compound & symmetry & case & functional & remark & result \\
\hline
reaction Ru(cyclo[CH2CHCHCHCHCH])(cymene)* → Ru(cymene)* + cyclo[CH2CHCHCHCHCH]* on Ru(0001) & - & cymene: p-cymene & harmonic transition-state theory on r²SCAN+rVV10//rev-vdW-DF2 & the same calculation in rev-vdW-DF2 missed its lab check on barriers; the barrier may be far too high, as the path may not begin at the reactant's lowest pose; no saddle, as the path falls straight to the products & log10 kf(200 °C) in s⁻¹ -0.5; log10 kf(300 °C) in s⁻¹ 1.9; log10 kf(400 °C) in s⁻¹ 3.6; 300 °C reverse rate constant per site at unit coverages, log10(k/s⁻¹) -3.1 \\
gaseous SiH(SH)⁻ & - & doublet, anion of: hydrido(sulfanyl)silicon & ωB97X-D3(BJ) & - & zero-point energy EZP 0.424 eV \\
InGaZnO4 (amorphous) & - & O atom (bonded to 1 In, 1 Ga and 1 Zn; to 1 In, 1 Ga and 2 Zn without the defect; 2.77 Å from the defect) at interstitial H (charge +1; as a hydroxyl; nearest metals Zn at 2.3 Å, Zn at 2.6 Å, Zn at 2.6 Å, Zn at 2.7 Å and Ga at 2.8 Å) & r²SCAN & such values missed their lab check; a learned potential made the glass & C_Q(¹⁷O) 3.95 MHz; quadrupolar asymmetry parameter ηQ 0.56 \\
ScAl3 & Pm-3m, No. 221 & free-standing (110) nanofilm (thickness 0.43 nm), conduction along [1-10] at 300 K, 3 layers of atoms, each face ending in aluminum & RPBE on rescaled r²SCAN geometries & not checked against measurements; functionals differ widely on its moments & width-normalized ballistic conductance at ΔEF = -0.2 eV 3.84 G₀/nm; width-normalized ballistic conductance at ΔEF = -0.1 eV 3.62 G₀/nm; width-normalized ballistic conductance at ΔEF = +0.1 eV 2.85 G₀/nm; width-normalized ballistic conductance at ΔEF = +0.2 eV 2.94 G₀/nm \\
amorphous In-Ga oxide (In:Ga = 1:2) & - & O atom (bonded to 2 In and 1 Ga; to 2 In and 2 Ga without the defect; 3.42 Å from the defect) at an O vacancy (charge +2; the missing O was bonded to 1 In and 2 Ga; nearest metals In at 1.9 Å, Ga at 2.0 Å, Ga at 2.1 Å, In at 3.3 Å and In at 3.4 Å) & LAK on r²SCAN geometries & such values missed their lab check; a learned potential made the glass; includes a lasting rearrangement of the glass & C_Q(¹⁷O) 3.44 MHz \\
aqueous half-reaction [Cu(C2H3N)(H2O)5]²⁺ + e⁻ ⇌ [Cu(C2H3N)(H2O)3]⁺ + 2 H2O & - & ligand, in any protonation state: acetonitrile & LC-ωPBE-D3(BJ)/SMD//B3LYP-D4 with no outer waters and a literature proton hydration energy & the same calculation in ωB97M-V/SMD missed its lab check; the method's mean absolute error on like measurements is 0.44 V & standard potential E° vs. SHE 1.06 V \\
gaseous OsF5⁺ & - & triplet, cation of: osmium pentafluoride & PBE0-D3(BJ)//ωB97X-D3(BJ) & the singlet is spin-contaminated, so the true gap is probably about twice this & singlet–triplet electronic energy gap (ES − ET) 0.31 eV \\
α-cristobalite SiO2(101) with 4.9 single silanols per nm² & - & F atom (in F5W; bonded to W; accepting an H bond from O; one of 5 alike) of the adsorbed product of the step O-H* + WF6 → O-WF5* + HF, coverage 0.61 per nm² & r²SCAN+rVV10 & the product may have lower forms & length of the F–W bond 1.86 Å; H···A distance as acceptor A in O–H···A 1.98 Å; Δz above the uppermost heavy atom of the adsorbate-free surface 1.6 Å \\